C₃Ta₂Ti (Immm), dilute solid solution of arsenic by r²SCAN -> dissolution energy of arsenic 2.59 eV, solution energy of As at the solubility limit 3.40 eV, As solute misfit volume ΔV 13.1 Å³
FeCo4 (I4/m), dilute As solute by r²SCAN -> dissolution energy of arsenic 0.28 eV, solution energy of As at the solubility limit 0.69 eV, As solute misfit volume ΔV 2.1 Å³
FeB-type hafnium monosilicide, dilute solid solution of arsenic by r²SCAN -> dissolution energy of arsenic -0.48 eV, solution energy of As at the solubility limit 1.03 eV, As solute misfit volume ΔV 2.2 Å³
B₄Nb₃ (Immm), dilute solid solution of arsenic by GGA-PBEsol -> dissolution energy of arsenic 2.48 eV, solution energy of As at the solubility limit 3.10 eV, As solute misfit volume ΔV 10.1 Å³
GeNb (P2₁3), dilute solid solution of arsenic by GGA-PBEsol -> dissolution energy of arsenic -0.98 eV, solution energy of As at the solubility limit -0.16 eV, As solute misfit volume ΔV -0.7 Å³